Simulation summary

CdGeYb (space group P31m), In-for-Cd substitution (In_{Cd}), 1 in 9; r2SCAN meta-GGA (remark: doubtful: two programs disagree under PBEsol); DOS within ~0.4 eV of EF: 2.658 states/eV per atom
H6K2NiPd (space group P-3m1); HSE06 hybrid DFT; DOS within ~0.4 eV of EF: 0.028 states/eV per atom
Al3AsGaP3 (space group Cm), neutral Cu interstitial (Cu_{i}), 32-atom cell, from the pure elements; PET-OMat-S (machine-learned potential); ΔEf: 1.32 eV
CrCsSe2 (space group R-3m), Cl-for-Se substitution (Cl_{Se}), 1 in 14; r2SCAN meta-GGA; calculated largest energy gap near the Fermi level: 0.999 eV; calculated HOMO-LUMO energy gap ΔEHL: 0.099 eV
Cu8P (space group I4/mmm), (100) surface, 11.3 Å film; r2SCAN+D3(BJ); work function φ: 4.28 eV
Al2CaTe4 (space group P4/nbm); PET-OMat-S (machine-learned potential); V/N: 32.3 Å³ per atom
Br9Cs5Nb2S4 (space group Immm), neutral H interstitial (H_{i}), 40-atom cell; r2SCAN meta-GGA; max. displacement of host atoms: 1.025 Å
Al4GaInP6 (space group P3m1); HSE06 hybrid DFT; calculated largest energy gap near the Fermi level: 1.813 eV; calculated HOMO-LUMO energy gap ΔEHL: 1.813 eV
CuAlSTe (space group I212121), Cd substituting for Al, 1 in 8; DFT-LDA (remark: doubtful: it includes the strain energy of another functional's geometry); substitution energy: 1.12 eV
Fr2MgS2 (space group Ibam), Sb-for-S substitution (Sb_{S}), 1 in 12; HSE06 hybrid DFT; calculated largest energy gap near the Fermi level: 1.181 eV; calculated HOMO-LUMO energy gap ΔEHL: 1.159 eV; total magnetization of the cell: 1 μB; largest atomic spin magnetic moment: 0.419 μB
cadmium metagermanate (space group C2/c), (001) surface, 10.5 Å film; HSE06 hybrid DFT; surface energy σ: 0.83 J/m2
C8NbSi7 (space group P-4m2); optB88-vdW; DOS within ~0.4 eV of EF: 0.273 states/eV per atom
Fe5Si4W (space group P4/mmm); DFT (PBEsol); DOS within ~0.2 eV of EF: 0.320 states/eV per atom; isotropic shear modulus μ (Hill approximation): 148.2 GPa; modulus of elasticity (Hill average): 376.9 GPa; elastic stiffness constant C11: 518.4 GPa; elastic stiffness constant C12: 137.3 GPa; elastic stiffness constant C13: 172.9 GPa
Co2CrIr (space group Cmcm); DFT (PBEsol); aggregate compressional wave velocity VP: 6.143 km/s; S-wave velocity of the polycrystalline material: 3.429 km/s; ΘD (elastic): 507.5 K
HfMo2S6 (space group P-31m); r2SCAN meta-GGA; calculated VBM–CBM gap: 0.00 eV
Cl2HLa (space group R3m); rVV10 (remark: without LO-TO splitting); ω_max(Γ): 1073 cm-1
Ga2Rb2SSe3 (space group P1); r2SCAN meta-GGA; V/N: 31.5 Å³ per atom
PbSr3Te4 (space group P4/mmm), (110) surface, 16.4 Å film; r2SCAN meta-GGA; EA: 2.98 eV
Y2MnGa3 (space group P63/mmc), (10-10) surface, 14.3 Å film; HSEsol (remark: doubtful: it includes the strain energy of another functional's geometry); surface energy σ: 1.26 J/m2
CMgTi2 (space group R3m); HSE06 hybrid DFT; DOS within ~0.2 eV of EF: 0.447 states/eV per atom; Fermi-surface average of vF: 4.258 10⁵ m/s
O6Ta2V (space group C2/m); DFT (PBEsol); isotropic shear modulus μ (Hill approximation): 57.07 GPa; modulus of elasticity (Hill average): 147.6 GPa; largest atomic spin magnetic moment: 2.203 μB; νH: 0.293; aggregate compressional wave velocity VP: 5.026 km/s; S-wave velocity of the polycrystalline material: 2.720 km/s
Ag2CuAl4 (space group Imm2), (010) surface, 9.6 Å film; HSE06 hybrid DFT (remark: doubtful: the cell's symmetry or starting geometry may have kept it from a lower structure); work function φ: 4.33 eV
AlScZr (space group I4mm), (100) surface, 11.0 Å film; DFT (PBEsol); DOS within ~0.2 eV of EF: 1.047 states/eV per atom
ordered Ge0.75Si0.25 (space group C2), As-for-Si substitution (As_{Si}) (next to 3 Ge and 1 Si), 1 in 6; rSCAN (remark: doubtful: it includes the strain energy of another functional's geometry); substitution energy: 0.33 eV
Fe6Ni2PdPt (space group P4mm), (110) surface, 3.7 Å film; MACE-MPA-0 (machine-learned potential); surface energy σ: 1.90 J/m2
potassium hydrosulfide (space group R3m), (11-20) surface, 12.3 Å film; HISS; calculated VBM–CBM gap: 4.55 eV
AuC2Cr4Ga (space group P-6m2), (11-20) surface, 4.3 Å film; r2SCAN meta-GGA; DOS within ~0.2 eV of EF: 0.412 states/eV per atom; electron spin polarization in an energy window around EF: 44.48 %; largest atomic spin magnetic moment: 2.981 μB
N6Ti4VZr (space group P1), neutral vanadium-on-Ti antisite (site 2 of 4), 36-atom cell; DFT (PBEsol); DOS within ~0.4 eV of EF: 0.459 states/eV per atom
full-Heusler HfNi2Sn (space group Fm-3m), Sc substituting for Hf, 1 in 8; DFT (PBEsol); substitution energy: -0.36 eV
Ca2Mn2CuNiAs4 (space group I212121); DFT (PBEsol); ΔHf: -0.48 eV per atom
Cd6MgTe7 (space group Cm), Zn-for-Cd substitution (Zn_{Cd}) (site 3 of 3), 1 in 12; HSE06 hybrid DFT; substitution energy: 0.04 eV
melilite-type MnO7Si2Sr2, neutral Cu interstitial (Cu_{i}), 48-atom cell; PBE0-1/3; calculated largest energy gap near the Fermi level: 3.367 eV; calculated HOMO-LUMO energy gap ΔEHL: 3.367 eV; total magnetization of the cell: 19 μB; largest atomic spin magnetic moment: 4.285 μB